Compound, Symmetry, Theory, Result
antiperovskite SnSr3O, -, optB86b-vdW, G_Hill 39.06 GPa; Young's modulus (Voigt–Reuss–Hill average) 92.46 GPa; elastic stiffness constant C11 97.38 GPa; elastic stiffness constant C12 24.37 GPa; elastic stiffness constant C44 40.86 GPa; ν (Hill average) 0.184
NbV4, R-3m, MACE-MPA-0 (machine-learned potential), G_Hill 19.74 GPa; Young's modulus (Voigt–Reuss–Hill average) 56.88 GPa; elastic stiffness constant C11 190.7 GPa; elastic stiffness constant C12 128.7 GPa; elastic stiffness constant C13 177.4 GPa; elastic stiffness constant C33 216.3 GPa